DFT results

RPBE//rev-vdW-DF2 predicts that MoCl₄(g) + 4 BH₃(g) → Mo(s) + 4 BH₂Cl(g) + 2 H₂(g) (remark: this method missed its lab check, putting depositions too far uphill) has a ΔE_elec of reaction of -2.84 eV, a Gibbs free energy change at 200 °C for gaseous reactants and products each at 1 bar of -3.39 eV, a Gibbs free energy change at 300 °C for gaseous reactants and products each at 1 bar of -3.49 eV and a Gibbs free energy change at 400 °C for gaseous reactants and products each at 1 bar of -3.59 eV.

r2SCAN+rVV10//rev-vdW-DF2 predicts that the reaction RuCp2(g) + CH3CH2OH(g) → Ru(s) + 2 CpH(g) + CH3CHO(g) (remark: this method missed its lab check, putting depositions too far uphill) has a ΔE_elec of reaction of 1.19 eV, a Gibbs free energy change at 200 °C for gaseous reactants and products each at 1 bar of 0.10 eV, a Gibbs free energy change at 300 °C for gaseous reactants and products each at 1 bar of -0.10 eV and a Gibbs free energy change at 400 °C for gaseous reactants and products each at 1 bar of -0.29 eV.